Simulation summary

| compound | space group | system | functional | remark | result |
|---|---|---|---|---|---|
| Pb2InO3F | P4/nmm | - | HISS | - | lowest optical phonon at the zone centre (negative if imaginary) -130.9 cm⁻¹ |
| F6NaRu | R-3 | +1% biaxial strain parallel to (0001) | BLYP | - | lowest optical phonon at the zone centre (negative if imaginary) 90.42 cm⁻¹ |
| Mn4Pd | I4/mmm | - | PET-OMat-S (machine-learned potential) | not the ground state | lowest optical phonon at the zone centre (negative if imaginary) 109.2 cm⁻¹ |
| ordered AlP0.5As0.5 | P3m1 | biaxially strained by +2.4% in the (0001) plane, cell otherwise fixed | PET-OMAD-S (machine-learned potential) | - | lowest optical phonon at the zone centre (negative if imaginary) 85.23 cm⁻¹ |
| As4BaH4Sr3 | Imm2 | - | HSE06 hybrid DFT | - | lowest optical phonon at the zone centre (negative if imaginary) -340.0 cm⁻¹ |
| AgCl7Cs2 | I4/mmm | +0.8% [001] uniaxial strain | DFT (PBEsol) | - | lowest optical phonon at the zone centre (negative if imaginary) 34.16 cm⁻¹ |
| alpha-O | - | at 6 GPa | rev-vdW-DF2 | - | lowest optical phonon at the zone centre (negative if imaginary) 59.76 cm⁻¹ |
| B3N4Ti | Pm | - | GFN1-xTB (tight binding) | - | lowest optical phonon at the zone centre (negative if imaginary) 185.2 cm⁻¹ |
| O4ScV | P2/c | - | PET-OMAD-S+D3(BJ) (machine-learned potential) | - | lowest optical phonon at the zone centre (negative if imaginary) 135.5 cm⁻¹; mean lattice thermal conductivity at 300 K 5.653 W/(m K); mean lattice thermal conductivity at 300 K with a single isotope of each element 5.655 W/(m K) |
| CuAl2-type NiTa2 | - | - | PET-MAD-S 1.6 (machine-learned potential) | - | lowest optical phonon at the zone centre (negative if imaginary) 99.69 cm⁻¹ |
| Ru5Ge | P-3m1 | - | PET-OMat-S (machine-learned potential) | - | lowest optical phonon at the zone centre (negative if imaginary) -138.2 cm⁻¹ |
| AlPdPt2Ti3Zn2 | Amm2 | - | SevenNet-l3i5 (machine-learned potential) | - | lowest optical phonon at the zone centre (negative if imaginary) 56.09 cm⁻¹ |